Computed values

formula	space group	theory	density [g/cm3]	energy relative to competing phases [meV atom⁻¹]	cohesive energy [eV per atom]	expt.
AgGa2Te3I	Cm, monoclinic	r²SCAN+rVV10	5.53	22	2.96	-
chalcopyrite copper aluminium diselenide	-	r2SCAN meta-GGA	4.77	-37	3.89	density = 4.7 g/cm³ (chalcopyrite)
Ca2SbBr	R-3m, rhombohedral	r²SCAN+rVV10	3.73	58	3.78	-
rubidium hexabromotitanate(IV)	Fm-3m, cubic	r²SCAN+rVV10	4.13	-68	3.43	-